Fe2PtNi3 (space group P4/mmm, #123) was studied in MACE-MPA-0 (machine-learned potential), where its elastic constant C44 equals 110.2 GPa, its Poisson's ratio (Hill average) equals 0.322, its longitudinal speed of sound in a polycrystal equals 5.236 km/s, its transverse speed of sound in a polycrystal equals 2.685 km/s and its elastic Debye temperature equals 388.4 K.
Ga2AlP2Sb (space group P3m1, #156) was studied in DFT-PBEsol (remark: doubtful), where its elastic constant C44 equals 35.58 GPa, its Poisson's ratio (Hill average) equals 0.286, its Vickers hardness (empirical estimate) equals 5.356 GPa, its longitudinal speed of sound in a polycrystal equals 5.279 km/s, its transverse speed of sound in a polycrystal equals 2.892 km/s and its elastic Debye temperature equals 338.3 K.